DFT results

With HSE, we obtain for Cr5Te6 (space group P-31c) a computed E_gap of 0.00 eV.
With r²SCAN, we obtain for Ag9Mg2Sr (space group R-3m) a plasma frequency of 5.48 eV, a r.m.s. Fermi speed of 8.77 ×10⁵ m/s, a ρλ of 15.1 ×10⁻¹⁶ Ω m², a smallest principal plasma frequency of 4.90 eV, a maximum plasma frequency of 6.48 eV and a ρλ along the most favorable axis of 11.4 ×10⁻¹⁶ Ω m².
Calculations on Fe2Ra3O8 (space group R-3m) with r2SCAN+U shifted to the HSE06 gap yield a direct absorption onset at α = 10 μm⁻¹ of 1.85 eV and a theoretical maximum power conversion efficiency of a 0.5 μm thick solar cell from direct absorption of 20.9 %.
Calculations on OsNaBr6 (space group C2/c) with r2SCAN+rVV10 yield an electron effective mass along c of 1.4 m_0 and a conduction-band effective mass along b of 2.8 m_0.
With r²SCAN, we obtain for Cu6AgZn12 (space group R-3) a ratio of absorption cross-section to particle volume for a small sphere suspended in water at wavelengths of 400 to 700 nm of 13 μm²/μm³ and a ratio of absorption cross-section to particle volume for a small sphere suspended in water at wavelengths of 700 to 1350 nm of 2.8 μm²/μm³.
With r²SCAN, we obtain for 2-manganese tetraphosphide (space group P-1) an energy separation between the two highest valence bands of 0.03 eV.
With r2SCAN+rVV10 shifted to the HSE06 gap, we obtain for Cs2Na3Cl5 (space group Immm) an index of refraction for a-polarized light (589 nm) of 1.59, a refractive index along the b axis at 589 nm of 1.58 and a c-axis refractive index at 589 nm of 1.59.
With r²SCAN, we obtain for Zn9Co2Sr (space group I41/amd) a 3d-projected electron count per Co site in the occupied bands of 8.1, an EF-referenced center of mass of the occupied Co 3d partial DOS of -2.00 eV, a 3d-projected electron count per Zn site in the occupied bands of 10 and an EF-referenced center of mass of the occupied Zn 3d partial DOS of -7.50 eV.
With r2SCAN+rVV10, we obtain for NpMgBa2S5 (space group Cmc21) a hole mass along the a-axis of 2.9 m_0, a hole mass along the b-axis of 12 m_0 and a mh* along c of 37 m_0.
With r2SCAN+rVV10, we obtain for AgGdSrSe2S (space group Cmcm) a silver electric field gradient (Vzz) of 1.67 ×10²¹ V/m², an Ag-site field-gradient asymmetry parameter of 0.36, a strontium electric field gradient (Vzz) of -1.89 ×10²¹ V/m², a Sr-site field-gradient asymmetry parameter of 0.32, a Sr quadrupolar coupling constant CQ (absolute value) of 13.9 MHz and a maximum strontium nuclear quadrupole resonance (NQR) frequency of 2.30 MHz.
With r²SCAN, we obtain for AgRh3La6 (space group P21/m) a Fermi-level DOS projected onto La 5d orbitals (per eV per La atom) of 0.67, a Fermi-level DOS projected onto La 4f orbitals (per eV per La atom) of 0.061, a Fermi-level DOS projected onto Rh 4d orbitals (per eV per Rh atom) of 0.10 and a Fermi-level DOS projected onto Ag 4d orbitals (per eV per Ag atom) of 0.027.
With r2SCAN+rVV10, we obtain for C10H11N3O4 (space group P-1) an average Bader volume per C atom of 8.2 Å3, an average Bader volume per H atom of 4.8 Å3, an average Bader volume per O atom of 17.3 Å3 and an average Bader volume per N atom of 12.9 Å3.
Calculations on VRuSi (space group Ima2) with r²SCAN yield a 3d-projected electron count per V site in the occupied bands of 3.9, an EF-referenced center of mass of the occupied V 3d partial DOS of -2.05 eV, a 4d-projected electron count per Ru site in the occupied bands of 7.4, an EF-referenced center of mass of the occupied Ru 4d partial DOS of -3.11 eV, a 3p-projected electron count per Si site in the occupied bands of 2.9 and an EF-referenced center of mass of the occupied Si 3p partial DOS of -4.07 eV.
Calculations on MoMnAl2 (space group P4mm) with r²SCAN yield a Weiss temperature of -57 K.
With r²SCAN, we obtain for Cu2Pt2La3Ge4 (space group Immm) a ratio of absorption cross-section to particle volume for a small sphere suspended in water at wavelengths of 400 to 700 nm of 18 μm²/μm³ and a ratio of absorption cross-section to particle volume for a small sphere suspended in water at wavelengths of 700 to 1350 nm of 8.0 μm²/μm³.
With r²SCAN, we obtain for Ti2CaN3 (space group Immm) a ratio of absorption cross-section to particle volume for a small sphere suspended in water at wavelengths of 400 to 700 nm of 11 μm²/μm³ and a ratio of absorption cross-section to particle volume for a small sphere suspended in water at wavelengths of 700 to 1350 nm of 10 μm²/μm³.